- SnGeSSe (R3m): DFT (PBEsol) (remark: doubtful: it relaxed to a cell whose proportions differ from the given one's by over 8%) bulk modulus K 50 GPa
- Ge2Si7Sn (R3m): PET-OMat-S (machine-learned potential) bulk modulus K 71 GPa
- B2Ba3Hf3O12 (P-62m): DFT (PBEsol) bulk modulus K 140 GPa
- B2Mo2W (P4/mbm): DFT (PBEsol) bulk modulus K 331 GPa